Computed values

[HSE06-D3(BJ)//r²SCAN+rVV10] unpassivated NiO(100) surface, etch step *OH + *OH → *O + H2O(g) (H2O forming from OH and a neighbouring OH; once the site has reacted with 2 HBr), 1.38 nm² cell (remark: not checked against measurements; no Hubbard U; the initial surface may have a lower form): reaction energy with the adsorbed products as the final state = 1.39 eV
[DD-r²SCAN] monoclinic ZrO2, Se_{O}, on the O site with 3 Zr neighbours at a mean 2.09 Å, net spin 1 μB at charge +3 and 0 μB at charge +2 (remark: it has rearranged away from the named sites; one charge is never the lowest (negative U); the host also self-traps holes; such barriers missed their lab check, and real ones can be far lower): classical hole capture barrier at charge +2 from the configuration coordinate diagram = 0.17 eV, Marcus barrier for hole capture in charge state +2 = 0.11 eV
[rev-vdW-DF2] single H-for-Si substitution in the terminating Co/Si plane of CoSi2(110), H sits at the side of the vacancy, whose formation is included (remark: this method missed its lab check on pure metals; metastable, as the impurity lies lower away from the site): substitution energy E_sub, H on Si site, μ_H = ½ μ(H2, gas), μ_Si = μ(bulk Si) = 1.23 eV, impurity segregation energy, E(this site) − E(same site type 3.8 Å deep) = -0.80 eV
[DFT-r2SCAN] cubic ZrC (Fm-3m, no. 225), in tension along [111], other stresses relaxed: volume change at 15% tensile strain = 10.1 %
[DFT-r2SCAN] wurtzite GaN (P63mc), F on N's site next to S on N's site, charge +1: Bader partial charge q on one gallium atom lying 4.4 Å from the defect center = 1.62 e
[r²SCAN+rVV10] GaEt3 adsorbed on bare β-Si3N4(0001), coverage 0.67 per nm², intact (remark: partly dissociated, with a bond stretched by over 18%; the surface is metastable, as it has a lower form; at best metastable, as a reacted form is lower in r2SCAN+rVV10): shortest bond from adsorbate Ga to surface N = 1.93 Å, shortest bond from adsorbate C to surface Si = 1.89 Å, maximum change in Ga–C bond length upon adsorption = 0.466 Å, maximum change in C–H bond length upon adsorption = 0.061 Å, largest change in carbon-carbon bond length on adsorption = -0.016 Å
[PBEsol on r²SCAN+rVV10 geometries] slab model of the antipolar orthorhombic Pbca Hf0.5Zr0.5O2 (010) surface (free-standing, 6 cation layers), indexed on a 10.0 × 5.2 × 5.1 Å cell, Hf and Zr in alternate planes, with 2 × (O replaced by NH) on each face per 51 Å² cell (remark: not checked against measurements): surface energy per unit area (mean of both faces, relative to the crystal and free NH3 and H2O at 0 K) = 2.19 J m⁻², energy above the monoclinic bulk (space group P21/c), with NH3 and H2O referenced to the free molecules at 0 K = 619.4 meV per cation, bulk energy of the parent phase with respect to monoclinic P21/c bulk = 40.9 meV per cation
[optB88-vdW on rev-vdW-DF2 geometries] pristine (110) face of RuAl, ordered monolayer of the thiol C12H10S (R-SH → RS* + ½ H2, R = biphenyl-4-yl), 3.19 molecules per nm², 2 per cell (remark: this kind of calculation missed its lab check; r2SCAN+rVV10's magnetism here may be an artefact; such changes were mostly too negative; noisy by about 0.05 eV; a ring has leant over, and binds through its carbons): work function shift ΔΦ on coating = -1.11 eV
[r²SCAN+rVV10 on rescaled rev-vdW-DF2 geometries] outward O diffusion at the Mo/Si-terminated (110) facet of tetragonal MoSi2, the most weakly bound atom of an adsorbed layer of 5.6 O atoms/nm² (3 per cell), with the others left on the surface, from its most stable site 2.15 to 4.3 Å deep to that up to 2.15 Å deep (remark: not checked against measurements): overall activation barrier E_a (not ZPE-corrected) = 0.82 eV
[CCSD(T) with measured sublimation enthalpies and rev-vdW-DF2's formation energy of the solid] the reaction 5 TiF4(g) + 13 SiH3CH3(g) → Ti5Si3(s) + 10 SiH2F2(g) + 3 H2(g) + 13 CH4(g): enthalpy change of the reaction at 298 K = -10.10 eV
[DD-PBE0 on HSE06 geometries] alpha-quartz GeO2, Al_{Ge}–V_{O} center, charge 0, spin 1/2, about C1 symmetry, nucleus: O with 2 Ge at 1.74 to 1.78 Å, 1.78 Å from the atom with the most spin (remark: the sign means little, as η is near 1): quadrupolar coupling constant χ of oxygen-17 = -6.75 MHz
[DFT-r2SCAN] amorphous In-Ga-Zn oxide (In:Ga:Zn = 10:1:1), In atom (neighbours O at 2.05, 2.09, 2.14, 2.18, 2.23 and 2.26 Å; nearest metal In at 3.06 Å; 2.78 Å from the defect) at interstitial H (charge +1; as a hydroxyl; nearest metals Zn at 2.5 Å, In at 2.7 Å, In at 2.8 Å, In at 2.8 Å and In at 3.4 Å) (remark: such values missed their lab check, which had only other elements; a learned potential made the glass): ¹¹⁵In C_Q = 223 MHz, electric field gradient asymmetry parameter = 0.44
[r²SCAN+rVV10] tris(dimethylamino)silane (TDMAS) adsorbed on the bare Pd(111) surface, coverage 0.95 per nm², intact (remark: partly dissociated, with a bond stretched by over 18%; at best metastable, as a reacted form is lower in r2SCAN+rVV10): Bader charge on the adsorbate (net, positive for electron loss) = 0.43 e, Φ(with adsorbate) − Φ(without adsorbate) = -1.44 eV
[r²SCAN+rVV10 on rev-vdW-DF2 geometries] pristine (100) face of ZrN, ordered monolayer of the carboxylic acid C11H5F17O2 (R-COOH → RCOO* + ½ H2, R = 1H,1H,2H,2H-perfluorodecyl) (remark: this kind of calculation missed its lab check): surface coverage that minimizes the energy per molecule (out of 2.73, 3.18 and 3.82) = 2.73 molecules/nm²
[r²SCAN+rVV10] amorphous SiO2 slab bearing 4.1 OH per square nanometer of surface, band of the O-H stretch of hydrogen-bonded OH bonded to Hf and Si (one mode per cell) at the reacting site after the step O-H* + (O)2Hf(NEtMe)2* → (O)3Hf(NEtMe)* + HNEtMe (earlier: Hf(NEtMe)4 binds at O-H and loses NEtMe as HNEtMe, then the grafted group loses NEtMe as HNEtMe to another O-H), 1.5 nm² cell (remark: one small patch, and a learned potential made the glass; the product may have lower forms): mean bond length ⟨r⟩ of the stretching bonds = 0.974 Å, Cartesian interatomic force constant along the bond = 42.9 eV/Å², HB length (H...O) = 1.88 Å
[optB88-vdW//rev-vdW-DF2] CH3Cl adsorbed on Hf/N-terminated HfN(100) (remark: the same calculation in rev-vdW-DF2 missed its lab check): binding energy to the surface (negative if bound) = -0.65 eV, reaction energy to form it from the gases CH4, HCl and H2 = 0.18 eV
[PBEsol on r²SCAN+rVV10 geometries] a free-standing (101) film of 6 cation layers cut from tetragonal (P42/nmc) Hf0.5Zr0.5O2, indexed on a 3.6 × 3.6 × 5.2 Å cell, Hf and Zr in alternate planes, bare, doped with 1 Ca for Hf and 1 O vacancy per 45 Å² cell, dopants in the second cation layer (remark: the same calculation in r2SCAN+rVV10 missed its lab check; the doped film is only metastable; the doped film is only metastable with the dopants in the middle; includes a rearrangement of a face with the dopants in the middle): E(Ca at site) − E(Ca at mid-film), negative if favorable = -0.823 eV per Ca
[PBE0-D3(BJ)//ωB97X-D3(BJ) (ωB97X-V for some structures)] reactant complex of the gas-phase reaction Mo(N(CH3)2)4 + cyclo[NHSiH2NHSiH2] → Mo(cyclo[NSiH2NHSiH2])(N(CH3)2)3 + HN(CH3)2, singlet; second reactant: a molecular model of a silazane ring of two Si; surface modeled: silicon nitride (remark: not checked against measurements; a structure keeps a stray imaginary mode): enthalpy minus the summed enthalpies of the isolated reactants, all at 298 K = -35.2 kJ/mol
[LAK on r²SCAN geometries] amorphous indium gallium zinc oxide with an atomic ratio of In:Ga:Zn = 2:1:1, Zn atom (bonded to 4 O; to 5 O without the defect; 2.57 Å from the defect) at an O vacancy with one H 3.1 Å away (charge -1; as H on metal; the missing O was bonded to 1 Ga and 2 Zn; the metals nearest to the vacant site are Zn at 1.6 Å, Ga at 1.6 Å, Zn at 2.2 Å, Zn at 2.6 Å and In at 3.3 Å) (remark: such values missed their lab check; a learned potential made the glass; the structure isn't a minimum in HSE06; it may ionize in a larger cell; metals trap two of the electrons, and in HSE06 such forms are almost never as stable as charge +1): ⁶⁷Zn NQCC (C_Q) = -20.6 MHz
[DD-r²SCAN] C-type yttrium oxide, Mn dopant on an Y site, 6-fold O-coordinated Y site, mean distance 2.28 Å, total magnetic moment 4 μB for q = +2 and 3 μB for q = +1 (remark: the same atoms are lower as another defect; from an extrapolated curve; such values missed their lab check): lattice relaxation energy in charge state +2, starting from the relaxed structure of charge state +1 = 1.22 eV, electron–phonon coupling strength (Huang–Rhys factor) in charge state +2, from the geometry of charge state +1 = 33
[r²SCAN+rVV10//rev-vdW-DF2] reaction 2/11 Co(s) + Zn(C2H5)2(g) → 1/11 Co2Zn11(s) + 3/2 C(s) + 5/2 CH4(g) (remark: this method missed its lab check, putting depositions too far uphill): electronic energy of reaction = -2.57 eV, ΔG_rxn (200 °C, each gas at 1 bar) = -3.33 eV, ΔG_rxn (300 °C, each gas at 1 bar) = -3.47 eV, ΔG_rxn (400 °C, each gas at 1 bar) = -3.60 eV
[transition-state theory on r²SCAN+rVV10] (01-12) face of α-AlF3 after addition of one AlF3 formula unit, ligand transfer F* + Hhfac → hfac* + HF, which hands hfac to the added Al atom (originally bonded to 5 F), 1.92 nm² cell (remark: this method missed its lab check on barriers; a higher saddle may lie on the way; a lower path may exist; the barrier may be largely the molecule's release from another site; the products lie above the transition state): log10(k/s⁻¹) from the adsorbed state at 150 °C = -11.8, log10(k/s⁻¹) from the adsorbed state at 250 °C = -7.1, log10(k/s⁻¹) from the adsorbed state at 350 °C = -4.0
[RPBE//rev-vdW-DF2] an adlayer of atomic O on Al-terminated Ni2Al3(10-11), 1.21 nm² cell (remark: not checked against measurements; the surface itself rearranges): E_f per adsorbate at 6.6 nm⁻² (average, referenced to O2(g)) = -4.07 eV, E_f per adsorbate at 12.4 nm⁻² (average, referenced to O2(g)) = -3.93 eV
[r²SCAN+rVV10] hexafluorobutadiene adsorbed on fluorinated rutile SnO2(110), with 4.7 terminal F and 4.7 bridging F per nm², coverage 0.78 per nm², intact (remark: the gap nearly closes, so it's sensitive to the cell and method): nonlocal dispersion component of E_ads = -0.32 eV
[HSE06 ΔSCF on r²SCAN+rVV10 geometries] hydroxylated w-ZnO(0001) with a bridging OH coverage of 5.6 nm⁻², surface Zn atom (bonded to 4 O; 1.3 Å below the adsorbate-free surface's top heavy atom; one of 2 alike) beside intact adsorbed AlCl3, coverage 0.92 per nm² (remark: its lab check passed, but had no case like this; the slab has an unscreened polarization field; partly dissociated, with a bond stretched by over 18%; the slab's own field lowers the top's lines by roughly 0.2 eV against the substrate's; its calibration, in a metal, may not carry over; at best metastable, as a reacted form is lower; a bond of the surface opens): Zn 2p3/2 core ionization energy (relative to the vacuum level of the surface with no adsorbate, calibrated using one experimental peak) = 1024.76 eV
[HSE06 ΔSCF on r²SCAN geometries] CdTe, As_{Te}–As_{Te} center, charge +2, atom: Cd with 1 As at 2.63 Å and 3 Te at 2.73 to 3.23 Å, 2.6 Å from the defect (remark: such values missed their lab check, which had only other elements): Cd 3d BE shift vs. pristine crystal = 0.68 eV
[DFT-r2SCAN] Ti substituting for Al at the coincidence interface of Al3Sc(111) with Ti-terminated TiN(111), most stable site, one solute atom per 0.87 nm², matched at 1:4 surface cells, rotated by 0°, TiN strained by -3.4% and -3.4% (remark: an idealized interface, with no sites tried inside the TiN): distance from the Ti solute to the nearest Al atom = 2.83 Å, distance from the Ti solute to the nearest Sc atom = 2.83 Å, Hirshfeld magnetic moment of the Ti solute = 1.31 μB, V_Voronoi of the Ti solute = 17.1 Å^3
[DFT-r2SCAN] amorphous In-Zn mixed oxide with a molar In-to-Zn ratio of 2:1, O atom (bonded to 1 In and 3 Zn; 2.63 Å from the defect) at an O vacancy with one H 3.3 Å away (charge -1; as H on metal; the missing O was bonded to 3 In and 1 Zn; the metals nearest to the vacant site are In at 1.8 Å, In at 1.9 Å, In at 2.0 Å, In at 3.4 Å and In at 3.5 Å) (remark: not checked against measurements; a learned potential made the glass; metals trap two of the electrons, and in HSE06 such forms are almost never as stable as charge +1; without the cell's charged background, about 0.2 eV higher per unit of positive charge; with the core hole its sign may differ): O 1s BE shift (initial state only) vs. mean O BE of the defect-free film = 0.06 eV, O 1s BE shift (initial state only, same atom, defective minus pristine) = 0.06 eV
[DFT-HSE06] rutile TiO2 (P42/mnm), Ru on Ti's site, charge -1, spin 1/2, about D2h symmetry, nucleus: Ti with 6 O at 1.94 to 2.01 Å, 3.57 Å from the atom with the most spin, mean of 4 alike: site spin magnetisation (Voronoi-cell integration) = 0.007 electrons, d-projected spin magnetization within the atom's PAW sphere = 0.007 electrons
[ωB97M-V/C-PCM//B3LYP-D4] the aqueous cleavage of the Si-O bond of Si(OSiH3)(OH)F-OSiH3 (a cluster model of SiO2) by two HF, 3 further explicit waters, etchant at 1 mol/L, its parts already together, associative path (remark: this method missed its lab check): Δ‡G at 25 °C (greatest increase from the reactants or any preceding local minimum) = 61.4 kJ/mol, log10 of the Eyring rate constant per bond (s⁻¹) at 25 °C and 1 M preassociated etchant = 2.0
[HSE06 on r²SCAN geometries] amorphous In-Zn mixed oxide with a molar In-to-Zn ratio of 5:1, H atom (of a hydroxyl; nearest O at 1.026 and 1.53 Å; its O has Zn at 1.98 Å (which has 4 O), Zn at 2.12 Å (5 O), In at 2.21 Å (6 O)) at interstitial H (charge +1; as a hydroxyl; nearest metals Zn at 2.5 Å, Zn at 2.5 Å, In at 2.7 Å, In at 2.7 Å and In at 2.8 Å) (remark: such values missed their lab check, which had only other elements; a learned potential made the glass): quadrupolar coupling C_Q(²H) = 0.138 MHz, electric field gradient asymmetry parameter = 0.05
[DFT-r2SCAN] amorphous In-Zn mixed oxide with a molar In-to-Zn ratio of 1:2, Zn atom (with a share of the trapped electrons; neighbours O at 2.01, 2.03 and 2.06 Å; nearest metal Zn at 2.40 Å; 1.91 Å from the defect) at an O vacancy holding one H (charge -1; as H on metal; the missing O was bonded to 1 In and 3 Zn; nearest metals Zn at 1.9 Å, Zn at 2.1 Å, In at 2.3 Å, Zn at 2.4 Å and Zn at 2.8 Å) (remark: such values missed their lab check; a learned potential made the glass; it may ionize in a larger cell; metals trap two of the electrons, and in HSE06 such forms are almost never as stable as charge +1): ⁶⁷Zn NQCC (C_Q) = 15.2 MHz, electric field gradient asymmetry parameter = 0.78